We ran DFT-HSE06 on AsBi3Ca6 (space group P2_1/c, #14) and found that its calculated energy band gap is 1.02 eV.